First-principles data

r2SCAN molecular dynamics gives the recoil ejection of GaCl from the surface of Cl-for-OH exchanged (5.2 nm⁻²) reconstructed amorphous InGaZnO4 with OH (kick along the outward normal to the group GaCl as a whole with ligands that it shared with its neighbours, which has 3 Ga-O and 1 Cl-In bonds to the surface and whose Ga lies 3.27 Å below the highest atom, 1.16 nm² cell at 0 K, one trajectory after a recoil of 15.49 eV) (remark: a learned potential made the glass) a strongest force attracting the GaCl species back towards the surface of 6.44 eV/Å, a GaCl height relative to its initial position at maximum force of 1.04 Å, an off-normal angle of the GaCl trajectory as it gets clear of the surface of 44 degrees, a lateral KE of the ejected GaCl as it comes clear of 1.71 eV, a rovibrational kinetic energy of GaCl as it clears the surface of 0.05 eV and a kinetic energy Ek of the slab as the GaCl comes free of the surface of 1.94 eV.